We ran BEEF-vdW on the (110) surface of Sc2RuZn2 in I4/mmm (6.8 Å film) (remark: doubtful) and found that its density of states within about 0.2 eV of the Fermi level is 0.632 states/eV per atom.
We ran DFT (PBEsol) on the (010) surface of Ni2AuAgSn4 in C2/m (10.2 Å film) and found that its density of states within about 0.2 eV of the Fermi level is 0.581 states/eV per atom.
We ran DFT (PBEsol) on TbAl2Si2 in No. 164 and found that its density of states within about 0.2 eV of the Fermi level is 1.650 states/eV per atom, its spin polarisation near the Fermi level is -84.17 % and its largest spin moment on one atom is 5.799 μB.
When a (001) surface slab of Sc3Zr2Co2 (about 15 Å thick (on the ordered crystal's own axes)) is calculated with r2SCAN meta-GGA, the density of states within about 0.2 eV of the Fermi level is 1.216 states/eV per atom.
We ran DFT-LDA on Nd2Cu2Cd in No. 65 and found that its density of states within about 0.2 eV of the Fermi level is 6.040 states/eV per atom, its spin polarisation near the Fermi level is 90.08 % and its largest spin moment on one atom is 3.353 μB.
When the (110) surface of BaCa2Mg in P4/mmm (5.5 Å film) is calculated with DFT (PBEsol), the density of states within about 0.2 eV of the Fermi level is 1.393 states/eV per atom.
We ran HSE06 hybrid DFT on the (10-10) surface of RhNiP in P-62m (15.3 Å film) and found that its density of states within about 0.2 eV of the Fermi level is 0.280 states/eV per atom.
When a (101)-oriented PdNiCu4 surface in No. 123 (10.2 Å film) is calculated with BEEF-vdW, the density of states within about 0.2 eV of the Fermi level is 0.559 states/eV per atom.
When a (010) surface slab of Au4AgSn (about 13 Å thick (on the ordered crystal's own axes)) is calculated with r2SCAN meta-GGA (remark: doubtful), the density of states within about 0.2 eV of the Fermi level is 0.245 states/eV per atom.
When a (101)-oriented Sc4Zn surface in No. 139 (9.6 Å film) is calculated with GAM, the density of states within about 0.2 eV of the Fermi level is 1.624 states/eV per atom.
When a (0001)-oriented Rh surface in No. 166 (4.4 Å film) is calculated with rMS-RPBEl, the density of states within about 0.2 eV of the Fermi level is 1.670 states/eV per atom.
We ran rMS-RPBEl on a (11-20)-oriented CrIr2Pd surface in No. 166 (13.4 Å film) and found that its density of states within about 0.2 eV of the Fermi level is 1.001 states/eV per atom.
When the (010) surface of Rh5Sn in C2/m (7.8 Å film) is calculated with r2SCAN meta-GGA, the density of states within about 0.2 eV of the Fermi level is 1.530 states/eV per atom.
When a (110) surface slab of PdNi4 (about 8 Å thick ({210} on the underlying cubic axes)) is calculated with DFT (PBEsol), the density of states within about 0.2 eV of the Fermi level is 1.746 states/eV per atom, the spin polarisation near the Fermi level is -78.25 % and the largest spin moment on one atom is 0.806 μB.
We ran HSE06 hybrid DFT on a (100)-oriented CoPdNi surface in No. 12 (10.6 Å film) and found that its density of states within about 0.2 eV of the Fermi level is 0.289 states/eV per atom, its spin polarisation near the Fermi level is -21.61 % and its largest spin moment on one atom is 2.269 μB.
We ran DFT (PBEsol) on the (001) surface of YCu4P2 in P42/mnm (9.4 Å film) and found that its density of states within about 0.2 eV of the Fermi level is 0.372 states/eV per atom.